Simulation summary

Within DD-r2SCAN, the Ca_Ga–Fe_Ga center in monoclinic Ga₂O₃ (in its lowest form at each charge) (remark: not checked against measurements) is found to have a relaxation volume (charge +1, Fermi level at the valence band top) of 8.6 Å³ and a relaxation volume (charge +1, Fermi level at the conduction band bottom) of 15.8 Å³.

Within r2SCAN, interstitial Cl in cubic Sc2O3 [Ia-3] (in the lowest form on its migration path) (remark: a rival form or path lies close; not checked against measurements) is found to have a relaxation volume (charge +1, Fermi level at the valence band top) of 19.6 Å³ and a relaxation volume (charge +1, Fermi level at the conduction band bottom) of 21.0 Å³.

A Ru_In center in InP (in its lowest form at each charge) was studied in r2SCAN, where its relaxation volume (charge 0) equals -17.1 Å³, its slope of the formation energy with tensile biaxial strain in the (001) plane (charge 0, minimum over orientations) equals 33 meV/%, its slope of the formation energy with tensile biaxial strain in the (001) plane (charge 0, maximum over orientations) equals 82 meV/%, its slope of the formation energy with tensile strain under uniaxial stress along [110] (charge 0, minimum over orientations) equals -12 meV/% and its slope of the formation energy with tensile strain under uniaxial stress along [110] (charge 0, maximum over orientations) equals 45 meV/%.

B on the C site paired with vanadium on the Si site in 4H-SiC [P6₃mc] (in its lowest form at each charge) was studied in HSE06 (remark: the pair may not be bound; not checked against measurements), where its relaxation volume (charge -2, Fermi level at the valence band top) equals 10.9 Å³, its relaxation volume (charge -2, Fermi level at the conduction band bottom) equals 10.2 Å³, its slope of the formation energy with tensile biaxial strain in the (001) plane (charge -2, Fermi level at the valence band top) equals -310 meV/% and its slope of the formation energy with tensile strain under uniaxial stress along [100] (charge -2, Fermi level at the valence band top) equals -123 meV/%.

Within HSE06, the N_O–Sc_Hf center in baddeleyite-type HfO₂ (in its lowest form at each charge) (remark: the spin is unsure; not checked against measurements) is found to have a relaxation volume (charge +2, Fermi level at the valence band top) of 1.8 Å³, a relaxation volume (charge +2, Fermi level at the conduction band bottom) of 1.9 Å³, a slope of the formation energy with tensile biaxial strain in the (001) plane (charge +2, Fermi level at the valence band top) of -22 meV/% and a slope of the formation energy with tensile strain under uniaxial stress along [100] (charge +2, Fermi level at the valence band top) of -19 meV/%.

The Ti_Hf–Va_Hf center in hafnon (HfSiO₄) (in its lowest form at each charge) was studied in HSE06 (remark: not checked against measurements), where its relaxation volume (charge 0) equals -2.7 Å³, its slope of the formation energy with tensile biaxial strain in the (001) plane (charge 0) equals 91 meV/%, its slope of the formation energy with tensile strain under uniaxial stress along [100] (charge 0, minimum over orientations) equals 41 meV/% and its slope of the formation energy with tensile strain under uniaxial stress along [100] (charge 0, maximum over orientations) equals 46 meV/%.

Within DD-r2SCAN, the Cl_O–Si_Zr center in m-ZrO₂ (in its lowest form at each charge) (remark: not checked against measurements) is found to have a relaxation volume (charge -1, Fermi level at the valence band top) of 5.9 Å³, a relaxation volume (charge -1, Fermi level at the conduction band bottom) of 5.6 Å³, a slope of the formation energy with tensile biaxial strain in the (001) plane (charge -1, Fermi level at the valence band top) of -80 meV/% and a slope of the formation energy with tensile strain under uniaxial stress along [100] (charge -1, Fermi level at the valence band top) of -36 meV/%.

The Al_Si–F_O center in zircon (ZrSiO₄) (in its lowest form at each charge) was studied in r2SCAN (remark: not checked against measurements), where its relaxation volume (charge -1, Fermi level at the valence band top) equals 9.0 Å³ and its relaxation volume (charge -1, Fermi level at the conduction band bottom) equals 4.5 Å³.

Within r2SCAN, F at a vacancy of Cu near Cu on Al's site in CuAl [C2/m] (replacing one 2d Al atom, cell with β = 125°) (remark: another form has nearly the same energy) is found to have a relaxation volume (240-site supercell) of 0.6 Å³, a distance from the defect atom to the nearest Al atom of 1.79 Å and a Bader charge of the F defect atom of -1.03 e.

The Fe_Ga–Mg_Ga center in GaN (in its lowest form at each charge) was studied in HSE06 (remark: not checked against measurements), where its relaxation volume (charge 0) equals 2.9 Å³, its slope of the formation energy with tensile biaxial strain in the (001) plane (charge 0) equals -92 meV/%, its slope of the formation energy with tensile strain under uniaxial stress along [100] (charge 0, minimum over orientations) equals -47 meV/% and its slope of the formation energy with tensile strain under uniaxial stress along [100] (charge 0, maximum over orientations) equals -23 meV/%.

Within HSE06, the Bi_Ge–Va_Ge center in Ge (in its lowest form at each charge) is found to have a relaxation volume (charge -2, Fermi level at the valence band top) of -3.9 Å³, a relaxation volume (charge -2, Fermi level at the conduction band bottom) of -20.2 Å³, a slope of the formation energy with tensile biaxial strain in the (001) plane (charge -2, Fermi level at the valence band top, minimum over orientations) of 5 meV/%, a slope of the formation energy with tensile biaxial strain in the (001) plane (charge -2, Fermi level at the valence band top, maximum over orientations) of 32 meV/%, a slope of the formation energy with tensile strain under uniaxial stress along [110] (charge -2, Fermi level at the valence band top, minimum over orientations) of -31 meV/% and a slope of the formation energy with tensile strain under uniaxial stress along [110] (charge -2, Fermi level at the valence band top, maximum over orientations) of 36 meV/%.

Si on Al's site next to a vacancy of Al in rhombohedral LaAlO3 [R-3c] (in its lowest form at each charge) was studied in r2SCAN (remark: rough, as the host's stress is far from linear; not checked against measurements), where its relaxation volume (charge -2, Fermi level at the valence band top) equals 3.6 Å³, its relaxation volume (charge -2, Fermi level at the conduction band bottom) equals 5.4 Å³, its slope of the formation energy with tensile biaxial strain in the (001) plane (charge -2, Fermi level at the valence band top) equals -62 meV/%, its slope of the formation energy with tensile strain under uniaxial stress along [100] (charge -2, Fermi level at the valence band top, minimum over orientations) equals -22 meV/% and its slope of the formation energy with tensile strain under uniaxial stress along [100] (charge -2, Fermi level at the valence band top, maximum over orientations) equals 1 meV/%.

The C_O–C_Si center in α-quartz SiO₂ [P3₂21] (in its lowest form at each charge) was studied in r2SCAN (remark: not checked against measurements), where its relaxation volume (charge +2, Fermi level at the valence band top) equals -24.2 Å³, its relaxation volume (charge +2, Fermi level at the conduction band bottom) equals 5.6 Å³, its slope of the formation energy with tensile biaxial strain in the (001) plane (charge +2, Fermi level at the valence band top) equals 199 meV/%, its slope of the formation energy with tensile strain under uniaxial stress along [100] (charge +2, Fermi level at the valence band top, minimum over orientations) equals 35 meV/% and its slope of the formation energy with tensile strain under uniaxial stress along [100] (charge +2, Fermi level at the valence band top, maximum over orientations) equals 149 meV/%.

Within HSE06, the Au_Si–Sn_Si center in Si (in its lowest form at each charge) (remark: the spin is unsure) is found to have a relaxation volume (charge +1, Fermi level at the valence band top) of 13.6 Å³, a relaxation volume (charge +1, Fermi level at the conduction band bottom) of 10.8 Å³, a slope of the formation energy with tensile biaxial strain in the (001) plane (charge +1, Fermi level at the valence band top, minimum over orientations) of -166 meV/%, a slope of the formation energy with tensile biaxial strain in the (001) plane (charge +1, Fermi level at the valence band top, maximum over orientations) of 16 meV/%, a slope of the formation energy with tensile strain under uniaxial stress along [110] (charge +1, Fermi level at the valence band top, minimum over orientations) of -130 meV/% and a slope of the formation energy with tensile strain under uniaxial stress along [110] (charge +1, Fermi level at the valence band top, maximum over orientations) of 20 meV/%.

Within r2SCAN, a Sn_Zn center in zincblende ZnS [F-43m] (in its lowest form at each charge) (remark: not checked against measurements) is found to have a relaxation volume (charge +2, Fermi level at the valence band top) of 19.7 Å³, a relaxation volume (charge +2, Fermi level at the conduction band bottom) of 38.5 Å³, a slope of the formation energy with tensile biaxial strain in the (001) plane (charge +2, Fermi level at the valence band top) of -78 meV/% and a slope of the formation energy with tensile strain under uniaxial stress along [110] (charge +2, Fermi level at the valence band top) of -40 meV/%.

Within DD-r2SCAN, the Ge_Si–Va_N center in beta-Si₃N₄ (in its lowest form at each charge) (remark: not checked against measurements) is found to have a relaxation volume (charge -1, Fermi level at the valence band top) of 0.7 Å³, a relaxation volume (charge -1, Fermi level at the conduction band bottom) of -1.6 Å³, a slope of the formation energy with tensile biaxial strain in the (001) plane (charge -1, Fermi level at the valence band top) of 182 meV/%, a slope of the formation energy with tensile strain under uniaxial stress along [100] (charge -1, Fermi level at the valence band top, minimum over orientations) of 0 meV/% and a slope of the formation energy with tensile strain under uniaxial stress along [100] (charge -1, Fermi level at the valence band top, maximum over orientations) of 110 meV/%.